Calculations on AgAuCdS₄Si (I4̄, no. 82) with PET-OMat-S (machine-learned potential) (remark: doubtful: the cell and its end members may not have kept one structure) yield an energy of mixing from Ag2CdSiS4 and Au2CdSiS4 in the I-42m structure of -0.571 meV/atom.